crystal	case	functional	remark	barrier to permeation (highest point of the easiest path through the glass, relative to the free gas) [eV]	barrier to diffusion (highest point of the easiest path through the glass, relative to the lowest site) [eV]
densified a-SiO2	one CO molecule, closest guest–host pair C···O at 2.42 Å, in one cell's bottleneck, bounded by a ring of 8 Si plus 8 O and centred 1.67 Å from the nearest atom of the glass without the guest	PBE0-D3(BJ) on r2SCAN+rVV10 geometries	not checked against measurements; the glass is a bond-switching model	1.67	1.84